Computed values

RhPb2 (#64) / WC / calculated bandgap 0.0 eV; vs observed: RhPb2 (C16, I4/mcm): band gap = 0 eV (a metal, no gap)
HfTiCr4 (#51), superlattice with a 2 + 2 repeat / PBEsol / calculated bandgap 0.0 eV
Lu2SbBi (R-3m) / AM05 / calculated bandgap 0.0 eV
MnWO4 (P2/c) / HSE06 (remark: not the ground state) / calculated bandgap 3.1 eV